Calculated properties

AgSeTe2 (100) surface (I4/mmm, no. 139), 8.8 Å thick / PBE / average distance from each atom to its closest neighbor 2.831 Å / separation of the film's two opposite outermost atomic planes 5.812 Å / shortest interatomic contact 2.745 Å
Pt2SSe3 (Cm), (010) surface, 5.6 Å film / PBEsol / average distance from each atom to its closest neighbor 2.389 Å / separation of the film's two opposite outermost atomic planes 3.498 Å / shortest interatomic contact 2.274 Å
ReSTe (001) surface (F-43m, no. 216), 5.1 Å thick / PBE / average distance from each atom to its closest neighbor 2.470 Å / separation of the film's two opposite outermost atomic planes 3.385 Å / shortest interatomic contact 2.311 Å
Be2YN2Br (P-6m2), (11-20) surface, 6.3 Å film / PBE (remark: doubtful: the cells may differ in a second way, such as a distortion that only some of them made, so their differences needn't come from the stated change) / average distance from each atom to its closest neighbor 1.824 Å / separation of the film's two opposite outermost atomic planes 7.275 Å / shortest interatomic contact 1.595 Å
Mg5ZnO6 (P31m), (10-10) surface, 14.9 Å film / PBE / average distance from each atom to its closest neighbor 1.963 Å / separation of the film's two opposite outermost atomic planes 13.26 Å / shortest interatomic contact 1.904 Å
Co3Ga (0001) surface (P6_3/mmc, no. 194), 6.1 Å thick / PBEsol / average distance from each atom to its closest neighbor 2.452 Å / separation of the film's two opposite outermost atomic planes 4.457 Å / shortest interatomic contact 2.437 Å
ordered WS1.5Te0.5 (Pmn2_1, no. 31), isolated sheet, 1-layer slab / PBE+D3(BJ) / average distance from each atom to its closest neighbor 2.459 Å / thickness t measured between outermost atomic centres 3.529 Å / lattice constant a 3.246 Å / b 5.578 Å
half-Heusler BiLuPt (110) surface, 9.2 Å thick / LDA / average distance from each atom to its closest neighbor 2.737 Å / separation of the film's two opposite outermost atomic planes 7.348 Å / shortest interatomic contact 2.630 Å
rock-salt ClLi (110) surface (Fm-3m, no. 225), 3.6 Å thick / r2SCAN / average distance from each atom to its closest neighbor 2.293 Å / separation of the film's two opposite outermost atomic planes 1.935 Å / shortest interatomic contact 2.293 Å
AlGa2InS6 (Cm, no. 8), isolated sheet, 2-layer / PBE+D3(BJ) / average distance from each atom to its closest neighbor 2.319 Å / thickness t measured between outermost atomic centres 13.95 Å / mean spacing of neighbouring layers 8.141 Å
ClY (R-3m, no. 166), isolated sheet, 3-layer / PBE+D3(BJ) / average distance from each atom to its closest neighbor 2.762 Å / thickness t measured between outermost atomic centres 25.06 Å / mean spacing of neighbouring layers 9.351 Å
chalcopyrite MgP2Si (110) surface, 8.1 Å thick / PBEsol / average distance from each atom to its closest neighbor 2.280 Å / separation of the film's two opposite outermost atomic planes 6.881 Å / shortest interatomic contact 2.128 Å
Hg2SeTe (P3m1), (11-20) surface, 4.6 Å film / PBE / average distance from each atom to its closest neighbor 2.654 Å / separation of the film's two opposite outermost atomic planes 2.988 Å / shortest interatomic contact 2.604 Å
CN2V2Zr (11-20) surface (P3m1, no. 156), 9.1 Å thick / PBEsol / average distance from each atom to its closest neighbor 1.973 Å / separation of the film's two opposite outermost atomic planes 7.776 Å / shortest interatomic contact 1.769 Å
PtGa (P213), (110) surface, 3.5 Å film / PBEsol / average distance from each atom to its closest neighbor 2.478 Å / separation of the film's two opposite outermost atomic planes 3.223 Å / shortest interatomic contact 2.419 Å
FeMnSe2 (P-4m2, no. 115), isolated sheet, 4-layer / rev-vdW-DF2 / average distance from each atom to its closest neighbor 2.363 Å / thickness t measured between outermost atomic centres 20.38 Å / mean spacing of neighbouring layers 5.756 Å